First-principles data

In₄LaNi [No. 51] by r²SCAN => worst-axis resistivity scaling figure of merit ρ0 × λ 34.3 ×10⁻¹⁶ Ω m²
La2Pd3PtIn2 [P3m1] by r²SCAN => worst-axis resistivity scaling figure of merit ρ0 × λ 34.3 ×10⁻¹⁶ Ω m²
Ni₃Pt [No. 123] by r²SCAN => worst-axis resistivity scaling figure of merit ρ0 × λ 6.36 ×10⁻¹⁶ Ω m², spin polarization of the current 20 %
Ge₇Y₄ [No. 20] by r²SCAN => worst-axis resistivity scaling figure of merit ρ0 × λ 39.9 ×10⁻¹⁶ Ω m²
Ga₃Ir₄Mg [No. 123] by r²SCAN => worst-axis resistivity scaling figure of merit ρ0 × λ 19.2 ×10⁻¹⁶ Ω m²
Hf2TiCu4Si4 [Immm] by r²SCAN => worst-axis resistivity scaling figure of merit ρ0 × λ 20.8 ×10⁻¹⁶ Ω m²
Pt₂SrZn₃ [No. 191] by r²SCAN => worst-axis resistivity scaling figure of merit ρ0 × λ 21.3 ×10⁻¹⁶ Ω m²
CaPdSi [Imm2] by r²SCAN => worst-axis resistivity scaling figure of merit ρ0 × λ 39.0 ×10⁻¹⁶ Ω m²
AlCuHf [No. 38] by r²SCAN => worst-axis resistivity scaling figure of merit ρ0 × λ 19.8 ×10⁻¹⁶ Ω m², spin polarization of the current -11 %
Fe₉Ti₂Zr [No. 166] by r²SCAN => worst-axis resistivity scaling figure of merit ρ0 × λ 24.0 ×10⁻¹⁶ Ω m², spin polarization of the current 16 %
Cu₂Ge₂LaMg₂ [No. 166] by r²SCAN => worst-axis resistivity scaling figure of merit ρ0 × λ 25.1 ×10⁻¹⁶ Ω m²
FeHf₂Mn [No. 123] by r²SCAN => worst-axis resistivity scaling figure of merit ρ0 × λ 8.14 ×10⁻¹⁶ Ω m², spin polarization of the current 28 %
Hf₂IrMo [No. 123] by r²SCAN => worst-axis resistivity scaling figure of merit ρ0 × λ 13.2 ×10⁻¹⁶ Ω m²
Hf3AsN [Cmcm] by r²SCAN => worst-axis resistivity scaling figure of merit ρ0 × λ 44.5 ×10⁻¹⁶ Ω m²
B₂Co₅FeZn₂ [No. 127] by r²SCAN => worst-axis resistivity scaling figure of merit ρ0 × λ 35.1 ×10⁻¹⁶ Ω m²
Sc6Mg5Ag [Cmmm] by r²SCAN => worst-axis resistivity scaling figure of merit ρ0 × λ 23.8 ×10⁻¹⁶ Ω m²
S₂Se₃Y₆ [No. 12] by r²SCAN => worst-axis resistivity scaling figure of merit ρ0 × λ 38.0 ×10⁻¹⁶ Ω m²
AgCa₂Ga₁₂ [No. 125] by r²SCAN => worst-axis resistivity scaling figure of merit ρ0 × λ 78.1 ×10⁻¹⁶ Ω m²
BaCa₃Zn₂ [No. 12] by r²SCAN => worst-axis resistivity scaling figure of merit ρ0 × λ 44.3 ×10⁻¹⁶ Ω m², spin polarization of the current 2 %
Al₄AuBa₂Ga₃ [No. 115] by r²SCAN => worst-axis resistivity scaling figure of merit ρ0 × λ 47.9 ×10⁻¹⁶ Ω m²
Zr4ZnGa [I422] by r²SCAN => worst-axis resistivity scaling figure of merit ρ0 × λ 30.7 ×10⁻¹⁶ Ω m²
Hf₃Ir₂Mn [No. 65] by r²SCAN => worst-axis resistivity scaling figure of merit ρ0 × λ 31.4 ×10⁻¹⁶ Ω m²
CaCoC [P21/c] by r²SCAN => worst-axis resistivity scaling figure of merit ρ0 × λ 456 ×10⁻¹⁶ Ω m²
Sc3Pd2 [P4/mbm] by r²SCAN => worst-axis resistivity scaling figure of merit ρ0 × λ 29.5 ×10⁻¹⁶ Ω m²
CaY4S4 [C2/m] by r²SCAN => worst-axis resistivity scaling figure of merit ρ0 × λ 31.9 ×10⁻¹⁶ Ω m²
Ag₄InMg₂ [No. 1] by r²SCAN => worst-axis resistivity scaling figure of merit ρ0 × λ 16.1 ×10⁻¹⁶ Ω m²
AlCuSc [No. 74] by r²SCAN => worst-axis resistivity scaling figure of merit ρ0 × λ 12.8 ×10⁻¹⁶ Ω m²
Sc3RuAg2 [P4/mmm] by r²SCAN => worst-axis resistivity scaling figure of merit ρ0 × λ 13.3 ×10⁻¹⁶ Ω m²
Al₂GeZr [No. 139] by r²SCAN => worst-axis resistivity scaling figure of merit ρ0 × λ 16.5 ×10⁻¹⁶ Ω m²
GaIr₂Zr₂ [No. 15] by r²SCAN => worst-axis resistivity scaling figure of merit ρ0 × λ 26.1 ×10⁻¹⁶ Ω m²
CaCu5-type Ni₅Th by r²SCAN => worst-axis resistivity scaling figure of merit ρ0 × λ 14.1 ×10⁻¹⁶ Ω m², spin polarization of the current 10 %
Ca₂In₃Rh₂ [No. 12] by r²SCAN => worst-axis resistivity scaling figure of merit ρ0 × λ 32.5 ×10⁻¹⁶ Ω m²